DFT results

At the RPBE at r2SCAN's lattice level, N incorporated on the O sublattice (N_O) in IGZO [P2/m] (Ga and Zn ordered in rows, charge 0, Cs symmetry, atom: the defect's N, with 2 Ga and 1 Zn as neighbours) shows a single-atom (Einstein) wavenumber (stiffest axis, with all other atoms held) of 637 cm-1.
According to DFT-r2SCAN, Al on Hf's site in monoclinic HfO2 [P21/c] (charge -1, C1 symmetry, atom: the defect's Al, with 6 O as neighbours) has a single-atom (Einstein) wavenumber (stiffest axis, with all other atoms held) of 403 cm-1, a single-atom (Einstein) wavenumber (middle axis, with all other atoms held) of 340 cm-1 and a single-atom (Einstein) wavenumber (softest axis, with all other atoms held) of 304 cm-1.
According to DFT-r2SCAN, the N-Bi pair (Nᵢ–Bi_Si) in diamond cubic silicon (charge +2, Cs symmetry, atom: the defect's N, with 3 Si as neighbours) has a single-atom (Einstein) wavenumber (stiffest axis, with all other atoms held) of 783 cm-1, a single-atom (Einstein) wavenumber (middle axis, with all other atoms held) of 741 cm-1 and a single-atom (Einstein) wavenumber (softest axis, with all other atoms held) of 261 cm-1.
According to DFT-r2SCAN, the N-C pair (N_O–C_O) in α-aluminum oxide (charge -1, C1 symmetry, atom: the defect's C, with 1 N and 4 Al as neighbours) has a single-atom (Einstein) wavenumber (stiffest axis, with all other atoms held) of 913 cm-1, a single-atom (Einstein) wavenumber (middle axis, with all other atoms held) of 761 cm-1 and a single-atom (Einstein) wavenumber (softest axis, with all other atoms held) of 482 cm-1.
According to DFT-r2SCAN, S incorporated on the Si sublattice (S_Si) in zinc-blende SiGe (an ordered alloy, charge +2, Td symmetry, atom: the defect's S, with 4 Ge as neighbours) has a single-atom (Einstein) wavenumber (stiffest axis, with all other atoms held) of 228 cm-1, a single-atom (Einstein) wavenumber (middle axis, with all other atoms held) of 227 cm-1, a single-atom (Einstein) wavenumber (softest axis, with all other atoms held) of 226 cm-1 and a single-atom (Einstein) wavenumber (stiffest axis, with all other atoms held, 64-site cell, one k-point) of 231 cm-1.
At the DFT-r2SCAN level, C incorporated on the O sublattice (C_O) in β-gallium(III) oxide (charge -1, at a 3-fold site of O, Cs symmetry, atom: the defect's C, with 3 Ga as neighbours) shows a single-atom (Einstein) wavenumber (stiffest axis, with all other atoms held) of 862 cm-1, a single-atom (Einstein) wavenumber (middle axis, with all other atoms held) of 816 cm-1 and a single-atom (Einstein) wavenumber (softest axis, with all other atoms held) of 346 cm-1.
According to RPBE at r2SCAN's lattice, a N self-interstitial (Nᵢ) in β-silicon nitride (charge -3, C3h symmetry, atom: the defect's N, with 3 Si as neighbours) has a single-atom (Einstein) wavenumber (stiffest axis, with all other atoms held) of 858 cm-1.
According to DFT-r2SCAN, the F-F pair (F_O–F_O) in sinoite (disilicon dinitride oxide) (charge 0, C1 symmetry, atom: the defect's F with the longer distance to its nearest Si, with 2 Si as neighbours) has a single-atom (Einstein) wavenumber (stiffest axis, with all other atoms held) of 463 cm-1, a single-atom (Einstein) wavenumber (middle axis, with all other atoms held) of 276 cm-1 and a single-atom (Einstein) wavenumber (softest axis, with all other atoms held) of 236 cm-1.
According to HSE06 at r2SCAN's lattice, N incorporated on the O sublattice (N_O) in monoclinic zirconium dioxide (charge -1, at a 4-fold site of O, C1 symmetry, atom: the defect's N, with 4 Zr and 1 O as neighbours) has a single-atom (Einstein) wavenumber (stiffest axis, with all other atoms held) of 636 cm-1.
At the DFT-r2SCAN level, the O-O pair (Oᵢ–Oᵢ) in 4H-silicon carbide (4H polytype, charge 0, Cs symmetry, atom: the defect's O with the longer distance to its nearest C, with 1 C and 2 Si as neighbours) shows a single-atom (Einstein) wavenumber (stiffest axis, with all other atoms held) of 932 cm-1, a single-atom (Einstein) wavenumber (middle axis, with all other atoms held) of 581 cm-1 and a single-atom (Einstein) wavenumber (softest axis, with all other atoms held) of 294 cm-1.
At the HSE06 at r2SCAN's lattice level, the O-Hf pair (Oᵢ–Hf_Si) in quartz (silicon dioxide) [P3₂21] (charge -2, C1 symmetry, atom: the defect's O, with 1 Si and 1 Hf as neighbours) shows a single-atom (Einstein) wavenumber (stiffest axis, with all other atoms held) of 796 cm-1.
According to HSE06 at r2SCAN's lattice, N on O's site in wurtzite ZnO [P63mc] (charge 0, Cs but nearly C3v symmetry, atom: the defect's N, with 4 Zn as neighbours) has a single-atom (Einstein) wavenumber (stiffest axis, with all other atoms held) of 470 cm-1.
At the DFT-r2SCAN level, the N-Ge pair (N_O–Ge_Y) in cubic yttria [Ia3̄] (charge +4, C1 symmetry, atom: the defect's N, with 2 O, 1 Ge and 2 Y as neighbours) shows a single-atom (Einstein) wavenumber (stiffest axis, with all other atoms held) of 781 cm-1, a single-atom (Einstein) wavenumber (middle axis, with all other atoms held) of 588 cm-1 and a single-atom (Einstein) wavenumber (softest axis, with all other atoms held) of 516 cm-1.
At the DFT-r2SCAN level, F on O's site next to N on O's site in bixbyite In2O3 [Ia-3] (charge 0, C1 symmetry, atom: the defect's N, with 4 In as neighbours) shows a single-atom (Einstein) wavenumber (stiffest axis, with all other atoms held) of 641 cm-1, a single-atom (Einstein) wavenumber (middle axis, with all other atoms held) of 553 cm-1 and a single-atom (Einstein) wavenumber (softest axis, with all other atoms held) of 497 cm-1.
According to RPBE at r2SCAN's lattice, F incorporated on the O sublattice (F_O) in HZO [Pc] (polar orthorhombic phase, Hf and Zr in alternate (001) planes, charge +1, at a 3-fold site of O, C1 symmetry, atom: the defect's F, with 2 Hf, 1 Zr and 2 O as neighbours) has a single-atom (Einstein) wavenumber (stiffest axis, with all other atoms held) of 438 cm-1.
At the DFT-r2SCAN level, N on Ge's site next to interstitial H in diamond-cubic Ge [Fd-3m] (at the measured lattice, charge 0, C3v symmetry, atom: the defect's H, with 1 N as neighbours) shows a single-atom (Einstein) wavenumber (stiffest axis, with all other atoms held) of 2573 cm-1, a single-atom (Einstein) wavenumber (middle axis, with all other atoms held) of 1063 cm-1 and a single-atom (Einstein) wavenumber (softest axis, with all other atoms held) of 1063 cm-1.